Formula, System, Method, Remark, Total charge on the outer waters from IAO population analysis [e]
aqueous [CoCl6]³⁻, "octahedral, singlet", ωB97M-V/SMD//B3LYP-D4 with 12 explicit outer waters, "a closed shell was kept, though an open one is lower; a species often fell apart among outer waters", -0.68
[Pb(HO2)(H2O)5]+ in water, "pentagonal pyramidal, singlet, ligand bound by 1 O, protonated at O; ligand, in any protonation state: peroxide", ωB97M-V/SMD//B3LYP-D4 with 12 explicit outer waters, -, 0.17
aqueous [Cu(C2H8N2)(H2O)3]²⁺, "square pyramidal, doublet, ligand bound by 2 amine N; ligand, in any protonation state: ethylenediamine", ωB97M-V/SMD//B3LYP-D4 with 12 explicit outer waters, -, 0.42
[Ir(NH3)(H2O)5]⁴⁺(aq), "doublet state, octahedral geometry", ωB97M-V/SMD//B3LYP-D4 with 12 explicit outer waters, -, 1.31
[Pt(C6H5N3)(H2O)3]²⁺(aq), "square planar, singlet, ligand bound by 1 ring N, protonated at ring N; ligand, in any protonation state: benzotriazole", ωB97M-V/SMD//B3LYP-D4 with 12 explicit outer waters, -, 0.64
[Co(C2H8N2)2(H2O)2]²⁺(aq), "octahedral, quartet, ligand bound by 4 amine N; ligand, in any protonation state: ethylenediamine", ωB97M-V/SMD//B3LYP-D4 with 12 explicit outer waters, -, 0.23
aqueous [WO2(C2H4NO2)(OH)2]⁻, "octahedral, singlet, ligand bound by 1 amine N and 1 carboxyl O; ligand, in any protonation state: glycinate", ωB97M-V/SMD//B3LYP-D4 with 12 explicit outer waters, -, -0.21
[HfF3(OH)(H2O)2] dissolved in water, "octahedral structure, 2S + 1 = 1", ωB97M-V/SMD//B3LYP-D4 with 12 explicit outer waters, -, 0.21
monoanion [MoO3(C2H3O2)(H2O)]⁻ in water solution, "octahedral, singlet, ligand bound by 2 carboxyl O; ligand, in any protonation state: acetate", ωB97M-V/SMD//B3LYP-D4 with 12 explicit outer waters, -, -0.20
aqueous [CuF2(H2O)2]⁻, "tetrahedral, singlet", ωB97M-V/SMD//B3LYP-D4 with 12 explicit outer waters, -, -0.30
[WO2F4]²⁻ anion in water, "octahedral structure, 2S + 1 = 1", ωB97M-V/SMD//B3LYP-D4 with 12 explicit outer waters, -, -0.39
[Sn(C3H2O4)(H2O)2] dissolved in water, "seesaw, singlet, ligand bound by 2 carboxyl O; ligand, in any protonation state: malonate", ωB97M-V/SMD//B3LYP-D4 with 12 explicit outer waters, -, 0.02
[Al(NO3)(OH)(H2O)4]+ in water, "octahedral, singlet, ligand bound by 1 O; ligand, in any protonation state: nitrate", ωB97M-V/SMD//B3LYP-D4 with 12 explicit outer waters, -, 0.44
aqueous-phase [In(N2H5)(OH)(H2O)4]3+, "octahedral, singlet, ligand bound by 1 amine N, protonated at amine N; ligand, in any protonation state: hydrazine", ωB97M-V/SMD//B3LYP-D4 with 12 explicit outer waters, -, 0.71
[MgF(H2O)5]+ in water, "octahedral structure, 2S + 1 = 1", ωB97M-V/SMD//B3LYP-D4 with 12 explicit outer waters, -, 0.27
[GaBr(H2O)5]²⁺(aq), "octahedral structure, 2S + 1 = 1", ωB97M-V/SMD//B3LYP-D4 with 12 explicit outer waters, -, 0.80
aqueous [ZrCl(OH)3(H2O)2], "octahedral, singlet", ωB97M-V/SMD//B3LYP-D4 with 12 explicit outer waters, -, 0.14
aqueous [NiBr(H2O)5]⁺, "octahedral, triplet", ωB97M-V/SMD//B3LYP-D4 with 12 explicit outer waters, -, 0.31
aqueous [MnF2(OH)(H2O)3]⁻, "octahedral, sextet", ωB97M-V/SMD//B3LYP-D4 with 12 explicit outer waters, -, -0.40
aqueous [Ru(C5HF6O2)(H2O)4]²⁺, "octahedral, doublet, ligand bound by 2 carbonyl O; ligand, in any protonation state: hexafluoroacetylacetonate", ωB97M-V/SMD//B3LYP-D4 with 12 explicit outer waters, -, 0.72
aqueous [VF3(H2O)3]⁻, "octahedral, quartet", ωB97M-V/SMD//B3LYP-D4 with 12 explicit outer waters, -, -0.27
[Si(C2HO4)(OH)3(H2O)] dissolved in water, "trigonal bipyramidal, singlet, ligand bound by 1 carboxyl O, protonated at carboxyl O; ligand, in any protonation state: oxalate", ωB97M-V/SMD//B3LYP-D4 with 12 explicit outer waters, -, 0.21
aqueous [Fe(C6H5O7)(H2O)3], "octahedral, sextet, ligand bound by 1 alcohol O and 2 carboxyl O, protonated at carboxyl O; ligand, in any protonation state: citrate", ωB97M-V/SMD//B3LYP-D4 with 12 explicit outer waters, -, 0.10
aqueous [Sb(NH2OH)(OH)3], "seesaw, singlet, ligand bound by 1 amine N, protonated at O on N; ligand, in any protonation state: hydroxylamine", ωB97M-V/SMD//B3LYP-D4 with 12 explicit outer waters, -, -0.19
aqueous [Ru(C9H6NO)(H2O)4]²⁺, "octahedral, doublet, ligand bound by 1 phenolic O and 1 ring N; ligand, in any protonation state: 8-hydroxyquinolinate", ωB97M-V/SMD//B3LYP-D4 with 12 explicit outer waters, -, 0.53
monoanion [SbCl(OH)3]⁻ in water solution, "seesaw geometry, singlet state", ωB97M-V/SMD//B3LYP-D4 with 12 explicit outer waters, -, -0.33
monoanion [Al(HP2O7)(OH)(H2O)3]⁻ in water solution, "octahedral, singlet, ligand bound by 2 phosphoryl O, protonated at phosphoryl O; ligand, in any protonation state: pyrophosphate", ωB97M-V/SMD//B3LYP-D4 with 12 explicit outer waters, -, -0.17
aqueous [In(C7H6N2)(H2O)5]³⁺, "octahedral, singlet, ligand bound by 1 ring N, protonated at ring N; ligand, in any protonation state: benzimidazole", ωB97M-V/SMD//B3LYP-D4 with 12 explicit outer waters, -, 0.76
[TaF4(OH)(H2O)] dissolved in water, "octahedral structure, 2S + 1 = 1", ωB97M-V/SMD//B3LYP-D4 with 12 explicit outer waters, -, 0.30
aqueous [BaCl(OH)(H2O)7], "tricapped trigonal prismatic, singlet", ωB97M-V/SMD//B3LYP-D4 with 12 explicit outer waters, a species often fell apart among outer waters, 0.12
[Si(C7H5O3)(OH)3] dissolved in water, "tetrahedral, singlet, ligand bound by 1 carboxyl O, protonated at phenolic O; ligand, in any protonation state: salicylate", ωB97M-V/SMD//B3LYP-D4 with 12 explicit outer waters, -, 0.19
[LaF(OH)(H2O)6]+ in water, "spin singlet, dodecahedral coordination", ωB97M-V/SMD//B3LYP-D4 with 12 explicit outer waters, -, 0.14